rVV10 run on Ga5Al3Se4S4 (No. 156), Sb at the S position (Sb_S) (site 1 of 4), on 1 of 12 sublattice sites (remark: doubtful) finished: net spin moment of the cell = 0.115 μB, largest spin moment on one atom = 0.021 μB
LDA run on Ba3Ga3Si2TaO14 (P321), Ge substituting for Ga, 1 in 6 finished: net spin moment of the cell = 0.999 μB, largest spin moment on one atom = 0.329 μB
HISS run on Pb2FeNbO6 (lead iron niobium oxide) (No. 38), neutral missing Pb atom (V_Pb), supercell of 30 atoms (remark: not the ground state) finished: net spin moment of the cell = 13 μB, largest spin moment on one atom = 3.937 μB
rev-vdW-DF2+U run on spinel GeCu2O4 (I41/amd), Co substituting for Cu, 1 in 8 (remark: not the ground state) finished: net spin moment of the cell = 10 μB, largest spin moment on one atom = 2.723 μB
r2SCAN+rVV10 run on Pb2FeTaO6 (lead iron tantalate) (No. 38), neutral missing Pb atom (V_Pb), supercell of 30 atoms (remark: not the ground state) finished: net spin moment of the cell = 13 μB, largest spin moment on one atom = 3.912 μB
BEEF-vdW run on BaCuCrTe3 (barium copper chromium telluride) (No. 11), neutral missing Ba atom (V_Ba), supercell of 24 atoms (remark: doubtful: the moment doesn't fit the electron count, so bands are partly filled on this k-mesh) finished: net spin moment of the cell = 10.99 μB, largest spin moment on one atom = 3.176 μB
PBEsol+SOC run on Na2TiF6 (sodium hexafluorotitanate) (No. 162), neutral missing Na atom (V_Na), supercell of 27 atoms finished: net spin moment of the cell = 0.999 μB, largest spin moment on one atom = 0.150 μB, largest orbital moment on one atom, in size = 0.002 μB
HISS run on quadruple perovskite CaMn3V4O12, S at the O position (S_O), on 1 of 24 sublattice sites finished: net spin moment of the cell = 38 μB, largest spin moment on one atom = 3.866 μB
HSE06 run on TiSn3SSe7 (No. 156), P at the Se position (P_Se) (site 4 of 7), on 1 of 28 sublattice sites (remark: doubtful) finished: net spin moment of the cell = 1 μB
r2SCAN run on Co2FeAl (Fm-3m), Sb substituting for Fe, 1 in 8 finished: net spin moment of the cell = 37.03 μB, largest spin moment on one atom = 2.990 μB
r2SCAN+D3(BJ) run on ilmenite CdSnO3 (R-3), neutral Cd-on-Sn antisite, 40-atom cell finished: net spin moment of the cell = 2 μB, largest spin moment on one atom = 0.264 μB
r2SCAN+rVV10 run on Ga5AlP2Sb4 (No. 156), Cd at the Al position (Cd_Al), on 1 of 4 sublattice sites (remark: doubtful: the moment doesn't fit the electron count, so bands are partly filled on this k-mesh) finished: net spin moment of the cell = 0.778 μB, largest spin moment on one atom = 0.081 μB
r2SCAN run on Ni9AlGe2 (P4/mmm), neutral Al-on-Ge antisite, 48-atom cell (remark: doubtful: two programs disagree under PBEsol) finished: net spin moment of the cell = 6.678 μB
N12 run on beta-gallium(II) sulfide (No. 194), Re at the Ga position (Re_Ga), on 1 of 16 sublattice sites (remark: doubtful) finished: net spin moment of the cell = 0.000 μB, largest spin moment on one atom = 0.000 μB
r2SCAN run on GdNbO4 (gadolinium niobate) (No. 15), Cu at the Nb position (Cu_Nb), 25% Cu-doped finished: net spin moment of the cell = 28 μB, largest spin moment on one atom = 6.923 μB
r2SCAN run on Rb3Li2I5 (rubidium lithium iodide) (No. 71), Se at the I position (Se_I) (4-fold site), on 1 of 25 sublattice sites finished: net spin moment of the cell = 1 μB, largest spin moment on one atom = 0.487 μB